When tantalum niobium selenide (TaNb2Se6) (C2/m) ((001)-plane biaxial strain: -1.5%) is calculated with PBE+D3(BJ), the volume per atom is 20.4 Å³ per atom.

When GeSnO3 (Amm2) is calculated with PBE+U, the calculated lowest direct bandgap is 1.927 eV.

When hexagonal sodium antimonide ((0001)-plane biaxial strain: +1.5%) is calculated with r2SCAN, the CBM effective mass is 0.11 m0.

We ran B3LYP on barium zirconium titanium oxide (Ba2ZrTiO6) (Fm-3m) ((001)-plane biaxial strain: +1.5%) and found that its calculated lowest direct bandgap is 4.112 eV.